Computed values

Compound & Symmetry & System & Method & Shortest H–C bond length at the defect (96-site supercell, single k-point) [Å] & Mean C–C distance (defect C to 3 neighbours, 96-site cell, 1 k-point) [Å] \\
\hline
4H-SiC & P63mc, hexagonal & C_Si-H_i complex, 4H structure, net charge +1, Cs-symmetric geometry & RPBE at r2SCAN's lattice & 1.097 & 1.537 \\